Computed values

| formula | space group | case | functional | remark | m_e* [mₑ] |
|---|---|---|---|---|---|
| ordered Al0.5In0.25Ga0.25P0.75Sb0.25 | Amm2 | - | vdW-DF3-opt1 | - | 0.15 |
| ordered MoS1.25Se0.5Te0.25 | Pm | freestanding sheet, 3 monolayers | HISS | - | 0.44 |
| Ag3Rb2CsAs2 | R-3m | - | WC | - | 0.27 |
| ordered Ta2.75Nb0.25Se12I | P2 | - | DFT-PBEsol | - | 0.93 |
| BiNi4Zr3AsSb2 | I222 | - | DFT-PBEsol | - | 0.44 |
| Na2HOBr | P21/m | - | HISS+SOC | - | 0.39 |
| SrPb2I6 | C2/m | - | r2SCAN+rVV10 | - | 0.38 |
| Ga2Sc5N7 | C2/m | - | r2SCAN+SOC | - | 0.41 |
| VKCl6 | F-43m | - | DFT-PBEsol | doubtful | 1.56 |
| 1T-HfS2 | P-3m1 | freestanding sheet, 1L | rev-vdW-DF2 | - | 0.42 |
| ZnMoO4 | C2/c | - | rVV10 | - | 3.54 |
| ZrGeSeTe3 | Cmc21 | freestanding sheet, 1L | rVV10 | - | 0.46 |
| AlAgTeSe | I212121 | - | DFT-PBEsol | - | 0.11 |
| Cd2MgSSe2 | Cmc21 | - | DFT-r2SCAN | - | 0.17 |
| BaGeP2 | I-42d | - | DFT-PBEsol | - | 0.33 |
| ordered Ba2.5Sr0.5Lu2O5Te | I4mm | - | DFT-r2SCAN | - | 0.49 |